Simulation summary

Mo8P5 [Pm] by RPBE//rev-vdW-DF2 (remark: not checked against measurements) -> energy of formation (from solid Mo and black phosphorus) -0.49 eV/atom
TaO2 [I41/a] by rev-vdW-DF2 (remark: not checked against measurements) -> energy of formation -2.75 eV/atom
Ni2P [P-62m] by RPBE//rev-vdW-DF2 (remark: not checked against measurements) -> energy of formation (from solid Ni and black phosphorus) -0.46 eV/atom
khatyrkite (CuAl2) by r²SCAN+rVV10//rev-vdW-DF2 -> energy of formation -0.16 eV/atom; vs experimental value: formation enthalpy = -9.75 kcal/mol (298 K)
RuB [P-6m2] by r²SCAN+rVV10//rev-vdW-DF2 (remark: not checked against measurements) -> energy of formation -0.36 eV/atom
Hf5Si4 [P4_12_12] by rev-vdW-DF2 -> energy of formation -0.79 eV/atom
PdF2 [Pbca] by r²SCAN+rVV10//rev-vdW-DF2 (remark: not checked against measurements; counts from a falsely ferromagnetic state of an element; open d shells are described poorly without a U) -> energy of formation -1.44 eV/atom; vs experimental value: PdF2 (phase not stated): formation enthalpy = -112 kcal/mol, or -1.62 eV/atom (298 K)
Ru4Si3 [Pnma] by optB88-vdW//rev-vdW-DF2 -> energy of formation -0.41 eV/atom
MnP-type NiSi by rev-vdW-DF2 in VASP -> energy of formation -0.50 eV/atom; vs experimental value: formation enthalpy = -85.3 kJ/mol (298 K)
AlB2-type ScB2 by RPBE//rev-vdW-DF2 (remark: not checked against measurements) -> energy of formation -0.82 eV/atom; vs experimental value: formation enthalpy = -63.3 kcal/mol (298 K)
CaF2-type CoSi2 by r²SCAN+rVV10//rev-vdW-DF2 -> energy of formation -0.42 eV/atom; vs experimental value: formation enthalpy = -24.6 kcal/mol (298 K)
Rh7B3 [P63mc] by rev-vdW-DF2 (remark: not checked against measurements) -> energy of formation -0.23 eV/atom
Ti3B4 [Immm] by RPBE//rev-vdW-DF2 (remark: not checked against measurements) -> energy of formation -0.92 eV/atom
Ta3Br7 [Cmce] by rev-vdW-DF2 (remark: not checked against measurements) -> energy of formation (from solid Ta and Br₂ gas) -1.10 eV/atom
rutile VO2 [P42/mnm] by RPBE//rev-vdW-DF2 (remark: not checked against measurements; has imaginary modes; open d shells are described poorly without a U) -> energy of formation -2.16 eV/atom; vs experimental value: formation enthalpy = -713 kJ/mol (tetragonal)
FeB-type HfSi by RPBE//rev-vdW-DF2 -> energy of formation -0.78 eV/atom; vs experimental value: formation enthalpy = -142 kJ/mol (298 K)